At the r2SCAN molecular dynamics level, a primary knock-on gallium atom in GaP in F$\bar{4}$3m (4-fold coordinated by P, 144 atoms in the cell, 0 K, knock-on direction ≈3° from [100] and 53° from an outward bond vector, P atom 4.2 Å ahead and 1.8 Å off that line, one run with recoil energy 18.8 eV) shows a recoil atom displacement after 59.41 fs of 3.43 Å, a recoil atom displacement after 86.4 fs of 3.95 Å, a recoil atom displacement after 132.57 fs of 3.86 Å, a recoil atom displacement after 194.89 fs of 3.49 Å, a recoil atom displacement after 294.03 fs of 3.88 Å and a recoil atom displacement after 434.9 fs of 5.42 Å.